CsRbH2BrCl3 (C2, no. 5) by SCAN+rVV10 → formation energy -1.45 eV per atom
Y3RhAgPdGa3 (P-6, no. 174) by r2SCAN → formation energy -0.78 eV per atom
V2MoWPd8 (I4/mmm) by SevenNet-l3i5 (machine-learned potential) → formation energy -0.16 eV per atom
Pt6Ag2Zn (Fmmm, no. 69) by HSE06 → formation energy -0.15 eV per atom
In2Al5GaTe3SeS4 (Cm, no. 8) by rVV10 → formation energy -0.58 eV per atom
Na2Li2MgZnTe4 (Cm, no. 8) by PET-MAD-S 1.6+D3(BJ) (machine-learned potential) → formation energy -1.05 eV per atom
Ir3Rh5 (P4/mmm, no. 123) by PBEsol → formation energy -0.02 eV per atom
GeP2 (Pa-3) by PBEsol → formation energy 0.02 eV per atom
Hf4AuGeN2 (P-6m2, no. 187) by HSE06 (remark: doubtful: it includes the strain energy of another functional's geometry) → formation energy -1.13 eV per atom
SrCaMgAsSb (Cmc2_1, no. 36) by PET-OMAD-S (machine-learned potential) → formation energy -1.02 eV per atom
CoB2O4 (C2/c, no. 15) by TM (remark: not the ground state; doubtful: it includes the strain energy of another functional's geometry) → formation energy -1.98 eV per atom
Cs2KRbTe2Se4 (Cm, no. 8) by optPBE-vdW → formation energy -0.91 eV per atom
Rb4OBr2 (I4/mmm, no. 139) by PBEsol → formation energy -1.50 eV per atom
Sr5Ca2 (C2/m, no. 12) by r2SCAN → formation energy 0.01 eV per atom
LaTe2S (Cmcm, no. 63), 2D form, layer number N = 1 by HSE06+D3(BJ) (remark: doubtful: it includes the strain energy of another functional's geometry) → formation energy -1.43 eV per atom
Ti2MoAu (Fm-3m, no. 225) by PET-OMAD-S (machine-learned potential) → formation energy -0.31 eV per atom